At the r2SCAN+rVV10 level, tetragonal Zr-Fe-Ga compound Zr₄FeGa (P4/mcc, no. 124) shows a D(E) averaged from about 0.4 eV below to about 0.4 eV above EF of 1.120 states/eV per atom.
At the GGA-PBEsol level, a neutral Mg-on-Co antisite defect (Mg_{Co}) in cubic Mg-V-Ru-Co compound MgVRuCo (F4̄3m, no. 216) (32-atom cell) (remark: doubtful: the average over energy may be far from the value at the Fermi level itself, and can even change the other way) shows a D(E) averaged from about 0.4 eV below to about 0.4 eV above EF of 0.526 states/eV per atom.
At the HSE06 hybrid DFT level, Sb on the Sn site (Sb_{Sn}) in triclinic Sn₂GeTe₄ (P1̄, no. 2) (1 in 10) shows a D(E) averaged from about 0.4 eV below to about 0.4 eV above EF of 0.311 states/eV per atom.
At the HSE06 hybrid DFT level, Li substituting for Au in NbAu2 (Cmcm) (1 in 24) shows a D(E) averaged from about 0.4 eV below to about 0.4 eV above EF of 0.376 states/eV per atom.
At the DFT-LDA level, tetragonal Au-Cu-Sn-Bi compound Au₂Cu₂SnBi (I4mm, no. 107) shows a D(E) averaged from about 0.4 eV below to about 0.4 eV above EF of 0.349 states/eV per atom.
According to r2SCAN+rVV10, Mn substituting for Cu in CuAl7 (P4/mmm) (1 in 8) has a D(E) averaged from about 0.4 eV below to about 0.4 eV above EF of 0.354 states/eV per atom, a spin polarization near EF of -2.07 % and a highest spin magnetic moment among all atomic sites of 3.283 μ_B.
At the vdW-DF3-opt1 level, a neutral W-on-Ga antisite defect (W_{Ga}) in tetragonal tungsten gallium silicide W₂GaSi₃ (P4mm, no. 99) (24-atom cell) shows a D(E) averaged from about 0.4 eV below to about 0.4 eV above EF of 0.241 states/eV per atom.
According to MS1, a neutral Se vacancy (V_{Se}) (site 2 of 7) in trigonal HfZr₄Se₇Te₃ (P3m1, no. 156) (45-atom cell) has a D(E) averaged from about 0.4 eV below to about 0.4 eV above EF of 0.312 states/eV per atom.
According to r2SCAN+SOC, tetragonal Cu-Ga-Al compound Cu₂GaAl₃ (P4̄m2, no. 115) (remark: doubtful) has a D(E) averaged from about 0.4 eV below to about 0.4 eV above EF of 0.293 states/eV per atom.
At the GGA-PBEsol level, Mo on the Zr site (Mo_{Zr}) in hexagonal scandium zirconium sulfide Sc₂ZrS₃ (P6₃/mmc, no. 194) (1 in 6) shows a D(E) averaged from about 0.4 eV below to about 0.4 eV above EF of 0.496 states/eV per atom.
According to mBEEF, a neutral Mo-on-W antisite defect (Mo_{W}) in tetragonal tungsten molybdenum nitride WMo₃N₂ (P4̄m2, no. 115) (24-atom cell) has a D(E) averaged from about 0.4 eV below to about 0.4 eV above EF of 0.584 states/eV per atom.
According to DFT-LDA, trigonal Ge₉Si₂C (P3m1, no. 156) has a D(E) averaged from about 0.4 eV below to about 0.4 eV above EF of 0.114 states/eV per atom.